Simulation summary

formula & space group & case & method & remark & result \\
\hline
monoclinic Ta3Mo (010) & P2_1/m, no. 11 & 9.2 Å film & PBEsol+DMFT & - & maximum dynamically screened moment of a d shell in the paramagnetic state 0.078 Bohr magnetons; largest instantaneous d-shell magnetic moment 1.758 Bohr magnetons; quasiparticle mass enhancement 1.023 \\
triclinic Co4Al5Si & P-1, no. 2 & Mn(Co) (12-fold site), 1 in 12 & PBEsol & - & electronic DOS in a window of about ±0.4 eV centered on the Fermi energy 0.591 states/eV per atom; spin polarization near E_F -4.85 %; cell spin magnetic moment 2.248 Bohr magnetons; largest local magnetic moment (spin contribution) 1.998 Bohr magnetons \\
Nb4V2C3 & P31m & (10-10) surface, 9.1 Å film & HSE06 & doubtful: it includes the strain energy of another functional's geometry & surface energy per unit area 3.26 J/m2 \\
tetragonal Ta3Mo2 & I4/mmm, no. 139 & - & r²SCAN & - & electronic DOS in a window of about ±0.4 eV centered on the Fermi energy 0.862 states/eV per atom \\
RuNiCu & Imm2 & (010) surface, 3.6 Å film & MACE-MPA-0 (machine-learned potential) & - & surface energy per unit area 1.80 J/m2 \\
rhombohedral Y3InO6 & R-3, no. 148 & La(Y), 1 in 12 & HSE06 & - & lattice parameter a 9.534 Å; unit cell dimension c 11.09 Å; mean dopant-site bond length (CN = 6) 2.397 Å; volume change per atom 1.182 % \\
rhombohedral Na2Li2CaBi2 (11-20) & R-3m, no. 166 & 4.9 Å film & PBEsol & - & electron affinity (EA) 2.83 eV \\
rhombohedral Zr3NbN4 (11-20) & R-3m, no. 166 & 6.4 Å film & PBEsol & - & electronic DOS in a window of about ±0.2 eV centered on the Fermi energy 0.488 states/eV per atom \\
monoclinic Hf2Zr2SnS10 & C2/m, no. 12 & sheet, 1 layer & HSE06+D3(BJ) & - & electron affinity (EA) 5.31 eV \\
orthorhombic Ag5CuSn2 & Fmm2, no. 42 & Ni(Ag) (site 2 of 5), 1 in 20 & r2SCAN+rVV10 & - & electronic DOS in a window of about ±0.4 eV centered on the Fermi energy 0.295 states/eV per atom \\
Ti3WRu2 & - & (110) film, about 9 Å thick & PBEsol & - & vacuum work function 4.63 eV \\
Zr3TaSe8 & C2/m & - & optB88-vdW & doubtful: it includes the strain energy of another functional's geometry & formation enthalpy -1.25 eV per atom \\
orthorhombic Mo2P3 & Amm2, no. 38 & - & r2SCAN+D3(BJ)-ATM & - & electronic DOS in a window of about ±0.4 eV centered on the Fermi energy 0.204 states/eV per atom \\
trigonal CsSrBiBr6 (11-20) & P312, no. 149 & 15.3 Å film & HSE06 & - & ionization energy 7.35 eV \\
Nb3SBr7 & P3m1 & - & HSE06+D3(BJ) & - & calculated VBM–CBM gap 1.64 eV \\
tetragonal CaNi4Si6 & I-42m, no. 121 & Zn(Si) (8-fold site), 1 in 18 & HSE06 & - & substitutional energy -0.31 eV \\